When tungsten disulfide (WS2) in P63/mmc, no. 194 (+1.5% strain along [1-100], no Poisson relaxation) is calculated with PET-OMat-S+D3(BJ) (machine-learned potential), the ΔE vs. the undeformed cell is 2.750 meV/atom and the axial stress under uniaxial loading (tensile positive) is 3.308 GPa.

When ScLaBiFeO6 in R3, no. 146 (+1.5% strain along [0001], no Poisson relaxation) is calculated with SevenNet-l3i5 (machine-learned potential) (remark: not the ground state), the ΔE vs. the undeformed cell is 1.147 meV/atom and the axial stress under uniaxial loading (tensile positive) is 1.817 GPa.

We ran Tersoff (force field) on lonsdaleite germanium (uniaxially strained by -1.5% along [11-20]) and found that its ΔE vs. the undeformed cell is 2.320 meV/atom and its axial stress under uniaxial loading (tensile positive) is -2.167 GPa.

We ran PBE+D3(BJ) on titanium trisulfide (TiS3) in P21/m, no. 11 (ε_biax = -1.5% in the (001) plane) and found that its ΔE vs. the undeformed cell is 4.566 meV/atom and its direction-averaged in-plane stress σip (positive for tension) is -2.593 GPa.

We ran DFT (PBEsol) on Ga6AsSb5 in Cm, no. 8 ((001)-plane biaxial strain: +1%, cell clamped out of plane) and found that its ΔE vs. the undeformed cell is 1.938 meV/atom and its direction-averaged in-plane stress σip (positive for tension) is 1.241 GPa.

We ran PET-MAD-S 1.6 (machine-learned potential) on ordered Zr0.5Ti0.5H in Pm, no. 6 (ε_biax = -0.75% in the (001) plane) and found that its ΔE vs. the undeformed cell is 0.800 meV/atom and its direction-averaged in-plane stress σip (positive for tension) is -1.487 GPa.

When ordered Cd0.2Zn0.8Se in R3m, no. 160 (ε_biax = -1.5% in the (0001) plane) is calculated with Stillinger-Weber (force field), the ΔE vs. the undeformed cell is 4.054 meV/atom and the direction-averaged in-plane stress σip (positive for tension) is -1.796 GPa.

We ran DFT (LDA) on Cd2HgF6 in Immm, no. 71 (ε_biax = -2% in the (100) plane) and found that its ΔE vs. the undeformed cell is 4.603 meV/atom and its direction-averaged in-plane stress σip (positive for tension) is -2.872 GPa.

We ran MACE-MPA-0 (machine-learned potential) on ordered Ba0.5Sr0.5Zr0.5Ti0.5O3 in F-43m, no. 216 (ε_biax = +2% in the (001) plane) and found that its ΔE vs. the undeformed cell is 10.25 meV/atom and its direction-averaged in-plane stress σip (positive for tension) is 5.700 GPa.

When LaYSc2O6 in P-3m1, no. 164 (shear strain of +3.6% between the [11-20] and [0001] directions) is calculated with MACE-MPA-0+D3(BJ) (machine-learned potential), the ΔE vs. the undeformed cell is 4.608 meV/atom and the τ_shear is 2.872 GPa.

When beta-Ti3Au in Pm-3n (-0.8% biaxial strain in the (001) plane) is calculated with PET-MAD-S 1.6 (machine-learned potential), the ΔE vs. the undeformed cell is 1.839 meV/atom and the direction-averaged in-plane stress σip (positive for tension) is -2.222 GPa.

We ran SevenNet-l3i5 (machine-learned potential) on Hf4N3 in I4/mmm, no. 139 (ε_biax = +0.5% in the (001) plane) and found that its ΔE vs. the undeformed cell is 0.853 meV/atom and its direction-averaged in-plane stress σip (positive for tension) is 2.028 GPa.